Computed values

When a Se(S) center (next to 2 Nb and 1 W) in a sheet of NbS2Te2W (1 in 12) is calculated with r²SCAN+SOC (remark: doubtful: it includes the strain energy of another functional's geometry), the ΔE_sub is 0.50 eV. We ran GGA-PBEsol on a neutral Ni vacancy in Co5NiAgCu (space group P2) (32-atom cell) and found that its electronic DOS in a window of about ±0.4 eV centered on the Fermi energy is 1.140 states/eV per atom, its spin polarization near the Fermi level is -71.12 %, its net μ_spin per cell is 35.4 μ_B and its largest local spin magnetic moment μ_spin is 1.783 μ_B. When rhombohedral Ge3Nb5Ti (space group R3) is calculated with MS1, the mean atomic volume is 17.9 A^3/atom. We ran GAM on the (010) surface of AgBi2S3F (space group P21/m) (9.8 Å film) and found that its E_vac − E_CBM is 3.53 eV. We ran r2SCAN meta-GGA on Au4AgCu2Sn5 (space group P3m1) and found that its electronic DOS in a window of about ±0.4 eV centered on the Fermi energy is 0.365 states/eV per atom. We ran DD-RSH-CAM on a V(Na)⁰ center (4-fold site) in monoclinic BrHNa2O (space group P2_1/m) (30-atom cell) and found that its calculated max. energy gap near E_F is 4.158 eV, its calculated ε(lowest unoccupied) − ε(highest occupied) is 2.270 eV and its largest local spin magnetic moment μ_spin is 0.389 μ_B. When tetragonal AuY2Zn (space group P4/mmm) is calculated with HSE06 hybrid DFT, the electronic DOS in a window of about ±0.4 eV centered on the Fermi energy is 0.504 states/eV per atom. We ran r²SCAN+rVV10 on a Cd(Sc) center in trigonal Al3N6Sc2Y (space group P-3m1) (1 in 8) (remark: doubtful: the moment doesn't fit the electron count, so bands are partly filled on this k-mesh) and found that its calculated max. energy gap near E_F is 0.479 eV and its calculated ε(lowest unoccupied) − ε(highest occupied) is 0.000 eV. When a Pd(Pt) center in orthorhombic O6Pt2RhZn (space group Cmmm) (1 in 6) is calculated with GGA-PBEsol, the electronic DOS in a window of about ±0.4 eV centered on the Fermi energy is 0.300 states/eV per atom and the spin polarization near the Fermi level is -19.69 %. We ran DFT-LDA on the (110) surface of MgHfIr2 (space group P4/mmm) (6.8 Å film) (remark: doubtful: it includes the strain energy of another functional's geometry) and found that its surface energy σ is 2.53 J m-2. We ran HSE06 hybrid DFT on Mg2Ga3AlO8 (space group R3m) and found that its calculated max. energy gap near E_F is 4.995 eV and its calculated ε(lowest unoccupied) − ε(highest occupied) is 4.995 eV. When a Sb(P)⁰ center in monoclinic BaPSb2 (space group C2/m) (32-atom cell, from the pure elements) is calculated with r2SCAN meta-GGA, the ΔE_f is 0.13 eV. When Re substituting for Al (site 3 of 3) in WAl5 (space group P6322) (1 in 30) is calculated with HSE06 hybrid DFT (remark: doubtful: it includes the strain energy of another functional's geometry), the ΔE_sub is 0.60 eV. When Sc6BiO12 (space group R-3) is calculated with r2SCAN meta-GGA, the a-axis length is 9.409 Å and the lattice constant c is 8.755 Å. When the (100) surface of Nb6Mo (space group C2/m) (10.2 Å film) is calculated with DFT-LDA, the work function φ is 3.74 eV. We ran HSE06 hybrid DFT on orthorhombic AuEuGeZn2 (space group Fmm2) and found that its calculated bandgap is 0.00 eV.